Calculated properties

Calculations on a free-standing 2D crystal of arsenic(III) sulfide (As2S3) in P-1 (2 layers thick) with PBEsol+D3(BJ) yield a mean electron effective mass of 1.42 m_e.
With LDA, we obtain for ordered ZnSi0.5Ge0.5N2 in Pc a mean electron effective mass of 0.28 m_e.
With r2SCAN, we obtain for cesium magnesium bromide (CsMgBr3) in R-3m a mean electron effective mass of 0.39 m_e.
Calculations on Sr2CaMgC4O12 in Pm with PBE yield a mean electron effective mass of 1.77 m_e.
Calculations on Zn5SSe2Te2 in Cm with GLLB-SC yield a mean electron effective mass of 0.11 m_e.
Calculations on ordered Ge1.5SnSi0.5N4 in R-3m with PBE yield a mean electron effective mass of 0.15 m_e.
With PBEsol, we obtain for In2HfSiO7 in Cm a mean electron effective mass of 0.41 m_e.
With PBE, we obtain for SrPbTi2O6 in I-42m (remark: doubtful) a mean electron effective mass of 0.66 m_e.
With PBEsol, we obtain for NaYS2 in R-3m (remark: doubtful) a mean electron effective mass of 0.52 m_e.
Calculations on ordered Sc0.5In0.5N in Pmmn with LAK (remark: doubtful) yield a mean electron effective mass of 0.99 m_e.
With PBEsol, we obtain for Ag3NbO4 in C2/c a mean electron effective mass of 1.94 m_e.
Calculations on Bi2Ge2O7 in Fd-3m with PBE yield a mean electron effective mass of 0.59 m_e.
With PBE+D3(BJ), we obtain for AlIn5P5As in P1 a mean electron effective mass of 0.07 m_e.
Calculations on Li3SbSe3 in R-3 with PBE yield a mean electron effective mass of 0.69 m_e.
Calculations on Hf2SiGeO8 in P-1 with r2SCAN yield a mean electron effective mass of 0.81 m_e.
With PBEsol, we obtain for ordered Cs0.25Rb0.75F in Pm-3m a mean electron effective mass of 0.45 m_e.
Calculations on Cs3BrI2 in Cmmm with PBEsol yield a mean electron effective mass of 0.29 m_e.
With r2SCAN, we obtain for a free-standing 2D crystal of TiPt2Te2Se4 (remark: doubtful) a mean electron effective mass of 0.67 m_e.
With LDA, we obtain for ordered In0.5Ga0.5Se in P-3m1 (remark: doubtful: the gap is so narrow that the bands may be inverted) a mean electron effective mass of 0.05 m_e.
Calculations on Cs2AgCuO2 in C2/m with revPBE yield a mean electron effective mass of 1.08 m_e.
Calculations on ordered Mg0.75Zn0.25Ge0.5Si0.5N2 in P1 with r2SCAN yield a mean electron effective mass of 0.30 m_e.
Calculations on ordered In0.5Ga0.5S in P-3m1 with PBE+D3(BJ) yield a mean electron effective mass of 0.17 m_e.
With PBE, we obtain for a free-standing 2D crystal of CdTeMoO6 in P-42_1m (1 monolayer) a mean electron effective mass of 1.06 m_e.
Calculations on lithium tantalate (LiTaO3) in C2/m with PBEsol yield a mean electron effective mass of 1.29 m_e.